{"formula": "Al1 Cu2 Ni1 (100)", "sg": "I-4m2, tetragonal", "case": "7.2 Å thick film", "xc": "LDA", "work function [eV]": 4.59}
{"formula": "Co1 Mo4 Ni3 Rh8", "sg": "Cm, monoclinic", "xc": "MACE-MPA-0 (machine-learned potential)", "shear modulus (Hill average) [GPa]": 122.2, "Young's modulus (Hill average) [GPa]": 319.2, "highest zone-centre vibration of the computed cell [cm⁻¹]": 233.6, "energy of mixing from MoRh2Co and MoRh2Ni in the Amm2 structure [meV/atom]": -2.280, "Poisson's ratio (Hill average)": 0.306, "longitudinal speed of sound in a polycrystal [km/s]": 6.309}
{"formula": "NiSiO3", "sg": "C2/c", "case": "neutral O vacancy (site 1 of 3), 40-atom cell", "xc": "PBEsol", "net spin moment of the cell [μB]": 14, "largest spin moment on one atom [μB]": 1.607}
{"formula": "Ag2 Au3 Pt2 (001)", "sg": "C2/m, monoclinic", "case": "17.0 Å thick film", "xc": "optB88-vdW", "density of states within about 0.2 eV of the Fermi level [states/eV per atom]": 0.479}
{"formula": "Al1 Co2 Ta1", "sg": "Fm-3m, cubic", "case": "substitutional Nb on the Al site, substitution level 1/8", "xc": "LDA", "density of states within about 0.4 eV of the Fermi level [states/eV per atom]": 0.935, "spin polarisation near the Fermi level [%]": -5.01, "net spin moment of the cell [μB]": 12.39, "largest spin moment on one atom [μB]": 0.830}
{"formula": "Sc3CoZn2", "sg": "P4/mmm", "case": "(110) surface, 6.8 Å film", "xc": "HISS", "remark": "doubtful", "work function [eV]": 3.83}
{"formula": "Pd1 Ru5 Zr6", "sg": "C2/m, monoclinic", "xc": "PBEsol", "lattice constant a [Å]": 7.930, "lattice constant b [Å]": 13.78, "lattice constant c [Å]": 4.596}
{"formula": "Mn3 O6 Re1 (010)", "sg": "P21/c, monoclinic", "case": "7.8 Å thick film", "xc": "r2SCAN+rVV10", "remark": "not the ground state; doubtful: the result may have an error that comes from the set-up or the analysis", "largest spin moment on one atom [μB]": 4.220}
{"formula": "Au5 Ca6 Pd1 (010)", "sg": "Cmmm, orthorhombic", "case": "22.6 Å thick film", "xc": "r2SCAN+SOC", "work function [eV]": 2.87}
{"formula": "hexagonal perovskite Ba5Ta4O15", "case": "substitutional Au on the Ta site (3-fold site), substitution level 1/4", "xc": "r²SCAN", "lattice constant a [Å]": 5.783, "lattice constant c [Å]": 11.89, "mean distance from the doped site to its 3 nearest neighbours [Å]": 1.944, "change in volume per atom [%]": -0.202}
{"formula": "N2 S1 Te2 Y4", "sg": "C2/m, monoclinic", "xc": "HSEsol+SOC", "mean electron mass [m_e]": 0.60}
{"formula": "SrCaInN", "sg": "Cmcm", "case": "(001) surface, 4.9 Å film", "xc": "PBEsol", "work function [eV]": 2.61}